formula  case  theory  remark  result
reaction Ni(CH2CHCH2)(Cp)* → Ni(cyclo[CCHCHCHCH])(CH2CHCH2)* + H* on Al-terminated NiAl(100)  -  rev-vdW-DF2  this method puts whole depositions too far uphill; an adsorbate's ring lies on the surface, and has nearly left its metal  reaction energy at infinite separation of the adsorbed species -0.53 eV
the reaction Ni(EtCp)2* + H* → Ni(EtCp)* + EtCpH* on Ni(111)  EtCpH: 1-ethylcyclopentadiene  r2SCAN+rVV10//rev-vdW-DF2  this method puts whole depositions too far uphill  reaction energy at infinite separation of the adsorbed species -1.09 eV
reaction Al(C2H5)(acac)* → Al(C2H5)* + acac* on Al/Cu-terminated η2-CuAl(001) (axes b < c < a)  acac: acetylacetonate  optB88-vdW//rev-vdW-DF2  this method puts whole depositions too far uphill  reaction energy at infinite separation of the adsorbed species 1.21 eV
the reaction SiH3CH2CHCH2* → CH2CHCH2* + SiH3* on Ni/Si-terminated NiSi(010) (axes b < a < c)  -  optB88-vdW//rev-vdW-DF2  not checked against measurements; a pose with a barely broken bond is lower  reaction energy at infinite separation of the adsorbed species 0.32 eV
elementary step AlFI₂* + * → AlI₂* + F* on Ni₂Al₃(10-11) with Al termination  -  RPBE//rev-vdW-DF2  this method puts whole depositions too far uphill  reaction energy at infinite separation of the adsorbed species 0.07 eV
Ge(001)-(2×1), bare except at the reaction site  reaction F* + H* → HF(g) (recombinative desorption) at neighbouring atoms of two dimers in one row (Ge-F and Ge-H), 2.56 nm² cell  HSE06-D3(BJ)//r2SCAN+rVV10  not checked against measurements  energy of reaction to the separated products 1.17 eV; reaction energy to the adsorbed products, before desorption 1.11 eV; desorption energy E_des (gaseous product) 0.06 eV
H-terminated Si(110) (one H per surface Si atom)  etch step (*Si)(*SiH)2SiH + F(g) → (*Si)(*SiH)2Si• + HF(g) (F• taking H), 1.25 nm² cell  HSE06-D3(BJ)//r2SCAN+rVV10 with a ωB97M-V cluster correction  not checked against measurements  ΔE_rxn with reactants and products at infinite separation -2.41 eV; reaction energy from separated reactants to adsorbed products -2.53 eV; desorption energy E_des of the volatile product 0.12 eV
surface reaction CH₂N* → CH₂* + N* over θ-CuAl₂(101) (Al/Cu termination)  -  optB88-vdW//rev-vdW-DF2  not checked against measurements; the surface itself rearranges  reaction energy at infinite separation of the adsorbed species -0.47 eV
glassy SiO_x at x = 1.75 (Si₄₀O₇₀ structural model)  reaction Si-O + H2 → Si-H + H-O of one molecule with one Si-O bond, at one 1.65 Å bond picked for a low transition state, with the attacked Si bonded to 2 O and 2 Si, and the leaving O to 2 Si at an angle of 146° to the bond  r2SCAN+rVV10  this method missed its lab check on reaction energies; the glass is a bond-switching model  reaction energy ΔE referenced to the isolated molecule and the bare glass, negative if favorable 1.18 eV
the reaction SiH3CH3* → CH3* + SiH3* on Co/Si-terminated CoSi(100) precovered with 3.4 CO per nm²  1.17 nm² cell  rev-vdW-DF2  not checked against measurements  reaction energy at infinite separation of the adsorbed species -0.17 eV
a-Hf₂Si₂O₅N₂  reaction Hf-N + HCl → Hf-Cl + H-N of one molecule with one Hf-N bond, lowest found in a search over such bonds  r2SCAN+rVV10  this method missed its lab check on reaction energies; a learned potential made the glass; the search is unsure in glasses with a metal; the attacked bond doesn't fully break  reaction energy ΔE referenced to the isolated molecule and the bare glass, negative if favorable -1.49 eV
fluorosilicate glass (SiOF) with 7% F (modelled as Si36F8O68)  reaction Si-F + H2S → Si-SH + HF of one molecule with one Si-F bond, at one 1.58 Å bond picked as typical, with the attacked Si bonded to F at 1.58, O at 1.60, O at 1.60 and O at 1.62 Å, and the leaving F to 1 Si  r2SCAN+rVV10  this method missed its lab check on reaction energies; the glass is a bond-switching model  reaction energy ΔE (from the isolated molecule and bare glass, byproduct released as gas, negative if favorable) 1.02 eV
Al(CH₃)ClF(a) → Al(CH₃)Cl(a) + F(a) on RuAl(110)-Al/Ru  -  optB88-vdW//rev-vdW-DF2  this method puts whole depositions too far uphill  reaction energy at infinite separation of the adsorbed species 0.63 eV
conversion of adsorbed Rh(cod) into adsorbed Rh(cyclo[CH₂CH₂CHCHCH₂CHCHCH]) and adsorbed H on Rh(100)  cod: 1,5-cyclooctadiene  optB88-vdW//rev-vdW-DF2  this method puts whole depositions too far uphill  reaction energy at infinite separation of the adsorbed species 0.23 eV
AlFI* → AlF* + I* step on Al-terminated D0₂₃-ZrAl₃(110)  -  RPBE//rev-vdW-DF2  this method puts whole depositions too far uphill  reaction energy at infinite separation of the adsorbed species 0.01 eV
hydroxylated bixbyite In₂O₃(111) surface with a bridging OH density of 3.4 nm⁻²  reaction O-H* + InMe2(dmp) → O-InMe(dmp)* + CH4 (first ligand exchange; dmp = 3-dimethylaminopropyl), 1.78 nm² cell  RPBE//r2SCAN+rVV10  not checked against measurements  energy of the separated products relative to the separated reactants -0.54 eV; energy of reaction from isolated reactants to isolated products, at the best site identified -0.32 eV; reaction energy from separated reactants to adsorbed products, before desorption -0.40 eV; desorption energy E_des (gaseous product) -0.14 eV
surface reaction SiH₂_ads → SiH_ads + H_ads on single-crystal Pt(111)  -  r2SCAN+rVV10//rev-vdW-DF2  not checked against measurements  reaction energy at infinite separation of the adsorbed species -1.11 eV
(2×1) Si₀.₅Ge₀.₅(100) with one fluorine atom chemisorbed on each atom of the surface dimers  etch step (*Si)SiF3 + *Ge-F → *Si-*Ge + SiF4(g), where the two that stay were already bonded before the step (SiF4 leaving, with a neighbour's F; once the site has reacted with 2 F2), at the Si that starts bonded to F at 1.56, F at 1.58, F at 1.60 and Si at 2.33 Å, whose 2.33 Å bond breaks, 1.22 nm² cell  RPBE//r2SCAN+rVV10  r2SCAN+rVV10 missed its lab check on desorption; may include the relief of strain in an etched pit; one random arrangement of the alloy  reaction energy for infinitely separated products -1.28 eV
(110) surface of MgF₂  ligand transfer F* + GeCl4 → Cl* + GeFCl3, which hands Cl to a top Mg atom (originally bonded to 5 F), 1.58 nm² cell  r2SCAN+rVV10  not checked against measurements; the ligand ends on another atom  ΔE (separated reactants → separated products) 0.42 eV
pristine α-Al₂O₃(1-102)  etch step (*F)2(*O)(*OH)2AlF → the surface without it + AlF3(g) (AlF3 leaving; once the site has reacted with 3 HF), 1.22 nm² cell  HSE06-D3(BJ)//r2SCAN+rVV10  not checked against measurements; it's only for a move to another site; other bonds change too  reaction energy to the adsorbed products, before desorption 0.35 eV
amorphous C₉₆H₅₄ (a-C:H, [H] = 36 at.%)  reaction C=C + HCl → C(Cl)-CH of one molecule with one C=C bond, at one 1.32 Å bond picked as typical, with the attacked C bonded to 3 C, and the double bond's other C to 3 C at angles of 116° and 126° to the bond  r2SCAN+rVV10  this method missed its lab check on reaction energies; the glass is a bond-switching model  reaction energy ΔE referenced to the isolated molecule and the bare glass, negative if favorable 1.62 eV
the reaction HCOOH* → HCOO* + H* on Ru(0001) precovered with 1.3 (Cp) per nm²  1.59 nm² cell  r2SCAN+rVV10//rev-vdW-DF2  not checked against measurements  reaction energy at infinite separation of the adsorbed species -1.39 eV
SiF₃CH₃(ads) → CH₃(ads) + SiF₃(ads) on HfSi(210) (Si termination, cell axes b < c < a)  -  optB88-vdW//rev-vdW-DF2  not checked against measurements  reaction energy at infinite separation of the adsorbed species 0.25 eV
breakup of surface-bound CH₂ into an adsorbed CH fragment and one hydrogen adatom on the scandium/silicon-terminated (010) face of ScSi (c the shortest axis, b the longest)  -  r2SCAN+rVV10//rev-vdW-DF2  not checked against measurements  reaction energy at infinite separation of the adsorbed species -0.21 eV